First-principles data

When a 2D form of SrH2S2 (2L, θ = 180°, H atop H) is calculated with HSE06+D3, the calculated direct band gap is 4.790 eV and the adhesion energy between the two layers is 0.051 J/m^2.
When a 2D form of VSe2H (two monolayers in the same orientation, selenium above selenium) is calculated with r2SCAN+D3(BJ), the calculated direct band gap is 1.913 eV.
When a 2D form of Pb2Bi2S5 (bilayer, 180° twist, S above subsurface S) is calculated with LDA, the calculated direct band gap is 0.723 eV.